DFT results

Formula	System	Method	Remark	Result
α-cristobalite SiO₂ cut along the (101) plane and hydroxylated to 4.9 Q³ Si–OH groups per nm²	etch step (*O)3SiCl + HCl(g) + H2O(g) → (*O)2SiCl2 + *OH + H2O(g) (HCl breaking the Si-O back bond, with H2O as the proton's relay), 1.63 nm² surface cell	r²SCAN+rVV10	-	E_HOMO of the reacted slab (E_vac = 0, any gas product removed) -8.03 eV; lowest unoccupied energy level of the slab relative to vacuum after the reaction step and removal of any gaseous product -1.64 eV; Δμ per cell along the outward normal (final minus initial surface, any gaseous product removed) 0.01 e Å
(110)-oriented silicon with H termination (1 H per surface Si)	reaction Si-H* + Si2Cl6 → Si-Si(SiCl3)Cl2* + HCl (ligand exchange on a hydrogen-ended surface; SiCl3 = trichlorosilyl), 1.25 nm² supercell	r²SCAN+rVV10	its k-points omit Γ, so the gap may be too wide	slab HOMO energy vs. vacuum before reaction -5.31 eV; energy of the slab's lowest unoccupied state relative to the vacuum level before reaction -3.23 eV; post-reaction HOMO level of the slab relative to E_vac (any gaseous by-product removed) -5.78 eV
β-Si₃N₄(0001) (NH₂: 6.0 nm⁻², NH: 6.0 nm⁻²)	etch step (*N)2(*NH)Si(OCH3) + HCl(g) → (*N)2SiCl(OCH3)···*NH2 (HCl adding across the Si-N back bond (to *NH)), 1.50 nm² surface cell	r²SCAN+rVV10	-	slab HOMO energy vs. vacuum before the reaction step -4.30 eV; slab LUMO energy vs. vacuum before the reaction step -0.53 eV